1. monoclinic yttrium diboride (space group C2/m, No. 12), at the lattice parameters of YC2: HSE12+SOC DOS within ~0.2 eV of EF 0.223 states/eV per atom
2. trigonal In3As2 (space group P-3m1, No. 164): PBEsol+D3 DOS within ~0.2 eV of EF 0.342 states/eV per atom
3. tetragonal Pd2Ag2Zn (space group I4/mmm, No. 139): optB86b-vdW DOS within ~0.2 eV of EF 0.246 states/eV per atom
4. hexagonal Ba2AgAuAs2 (space group P-6m2, No. 187): TASK DOS within ~0.2 eV of EF 0.020 states/eV per atom
5. Ta2W4Mo (space group R-3m): WC DOS within ~0.2 eV of EF 0.398 states/eV per atom
6. tetragonal Ta2Rh (space group I4/mcm, No. 140), at the lattice parameters of Ta2Co: HSE06 hybrid DFT DOS within ~0.2 eV of EF 0.467 states/eV per atom
7. trigonal Hf3PtZn2 (space group P-3m1, No. 164): GGA-PBEsol DOS within ~0.2 eV of EF 0.859 states/eV per atom, isotropic shear modulus μ (Hill approximation) 25.93 GPa, polycrystalline Young's modulus (Hill) 73.44 GPa, elastic tensor component C11 200.0 GPa, elastic tensor component C12 134.5 GPa, elastic tensor component C13 107.1 GPa
8. Hf3TaO (space group Pm-3m), +3% uniaxial strain along [110]: r²SCAN+SOC DOS within ~0.2 eV of EF 0.455 states/eV per atom, strain energy 10.73 meV per atom, uniaxial stress σ (positive in tension) 6.500 GPa
9. SnTe (space group Pnma), -3% biaxial strain in the (100) plane, other dimensions held: MGGAC DOS within ~0.2 eV of EF 0.038 states/eV per atom
10. tetragonal Rh5Zn (space group P4/mmm, No. 123): GGA-PBEsol DOS within ~0.2 eV of EF 1.223 states/eV per atom, isotropic shear modulus μ (Hill approximation) 134.2 GPa, polycrystalline Young's modulus (Hill) 342.5 GPa, elastic tensor component C11 470.6 GPa, elastic tensor component C12 121.6 GPa, elastic tensor component C13 192.7 GPa
11. rhombohedral Pd3Si2 (space group R-3m, No. 166), (0001) biaxial strain, ε = +1.2%: TM DOS within ~0.2 eV of EF 0.474 states/eV per atom, avg. in-plane stress (+ = tension) 3.205 GPa
12. trigonal AsP (space group P-3m1, No. 164), external pressure of 6 GPa: rVV10 DOS within ~0.2 eV of EF 0.165 states/eV per atom, avg. Fermi velocity vF 8.223 10⁵ m/s
13. tetragonal ZrZn2Ge (space group I4/mmm, No. 139): r²SCAN+rVV10 DOS within ~0.2 eV of EF 0.445 states/eV per atom, avg. Fermi velocity vF 5.324 10⁵ m/s
14. cubic indium(II) telluride (space group Fm-3m, No. 225), (111) biaxial strain, ε = -2.4%: GGA-PBEsol DOS within ~0.2 eV of EF 0.446 states/eV per atom, avg. Fermi velocity vF 10.27 10⁵ m/s, strain energy 6.851 meV per atom, avg. in-plane stress (+ = tension) -1.615 GPa
15. tetragonal Cu5Sn2 (space group P4/mmm, No. 123), at the lattice parameters of Pt5Sn2: GGA-PBEsol DOS within ~0.2 eV of EF 0.349 states/eV per atom
16. tetragonal PbSiGe6 (space group I-4, No. 82), (001) biaxial strain, ε = +1%: GFN1-xTB (tight binding) DOS within ~0.2 eV of EF 0.035 states/eV per atom, strain energy 1.431 meV per atom, avg. in-plane stress (+ = tension) 0.896 GPa